DFT results

tetragonal ordered CdSn₀.₅Ge₀.₅P₂ (space group I4̄), Bi_{Sn}, 1 out of 4 / HSE06 hybrid DFT (remark: doubtful) / net spin moment of the cell 0.500 μB / largest spin moment on one atom 0.053 μB
monoclinic ordered PbS₀.₂₅Se₀.₂₅Te₀.₅ (space group P2/m), neutral S_{Te} (site 2 of 2), 32-atom host supercell / r2SCAN meta-GGA / mean outward shift of the defect site's first shell of neighbours -0.143 Å / largest shift of a host atom 0.161 Å